Calculated properties

ScSF (space group No. 59); rev-vdW-DF2 (remark: doubtful); hole effective mass mh* harmonically averaged over directions 0.592 m₀
Tl2Pd3SeS (space group No. 160); BLYP; electronic density of states near the Fermi level (within about 0.2 eV) 0.553 states/eV per atom
BiNi2SbO8 (space group No. 44); r2SCAN; total magnetic moment per atom 0.2 Bohr magnetons per atom
Ru8Ni (space group I4/mmm); HSE06; volume 13 Å³/atom
TaSeS (space group No. 160), R3m order with 30% unlike pairs; r2SCAN+D3(BJ); calculated bandgap energy 0.0 eV; vs expt.: TaSeS (phase not stated): band gap 0 eV (a metal, no gap)
Sn3CdMg2O6 (space group No. 8); r2SCAN; volume 17 Å³/atom
Hf3Y4 (space group No. 139), +1% biaxial strain in the (001) plane; HSE06; volume 29 Å³/atom
SnGe5S2Se4 (space group No. 12); ωB97X; calculated bandgap energy 4.0 eV